r2SCAN meta-GGA predicts that the (100) surface of RuCuAl4 (I422) (5.9 Å film) has an average DOS within approximately ±0.2 eV of the Fermi level of 0.579 states/eV per atom.